[DFT (r2SCAN)] tetragonal Rb₂AgAuH₆(100) surface (I4/mmm, no. 139), 11.7 Å film: calculated direct gap E_g,dir = 2.927 eV
[HISS] orthorhombic CaZnO₂ (Pnma, no. 62): calculated direct gap E_g,dir = 4.727 eV
[hybrid DFT (HSE06)] TaIrO4 (C2/m): calculated direct gap E_g,dir = 2.834 eV
[hybrid DFT (HSE06)] rhombohedral ordered In₀.₅Ga₁.₅NSb(11-20) surface (R3m, no. 160), 9.5 Å film: calculated direct gap E_g,dir = 0.294 eV
[DFT-PBEsol] Pd2GeO6 (C2/m), sheet, 3 layers: calculated direct gap E_g,dir = 1.590 eV
[hybrid DFT (HSE06)] YInSe3 (P21/m), (010) surface, 8.3 Å film: calculated direct gap E_g,dir = 2.504 eV
[MS1] rhombohedral Pb₂CdSnTe₄ (R3m, no. 160): calculated direct gap E_g,dir = 0.612 eV
[DFT (r2SCAN)] tetragonal silver thioarsenate (Ag₃AsS₄) (I-42m, no. 121), (100) surface plane, 11.3 Å film: calculated direct gap E_g,dir = 1.344 eV
[HSE12s] monoclinic scandium(III) telluride (Sc₂Te₃) (P2₁/m, no. 11): calculated direct gap E_g,dir = 1.058 eV
[HISS] tetragonal Cd₃SnSe₄(100) surface (I-42m, no. 121), 15.6 Å film: calculated direct gap E_g,dir = 0.744 eV
[HISS] cubic FrTlCl₃(110) surface (Fm-3m, no. 225), 7.8 Å film: calculated direct gap E_g,dir = 3.655 eV
[HSE12] monoclinic AgZnGaTe₃(010) surface (Cm, no. 8), 8.7 Å film: calculated direct gap E_g,dir = 2.441 eV